{"compound": "NbNi6Ge6", "space_group": "P6/mmm", "method": "DFT (PBEsol)", "volume [Å³/atom]": 12.8}
{"compound": "C2HgN2Se2", "space_group": "P2_1/c", "system": "-2% uniaxial deformation along [010]", "method": "PET-OMAD-S+D3(BJ) (machine-learned potential)", "volume [Å³/atom]": 19.2}
{"compound": "MgZr3Ir2NiIn2", "space_group": "Amm2", "method": "SOGGA", "volume [Å³/atom]": 17.8}
{"compound": "PtAlIn", "space_group": "P4/nmm", "system": "+0.75% uniaxial deformation along [100]", "method": "DFT (PBEsol)", "volume [Å³/atom]": 19.3}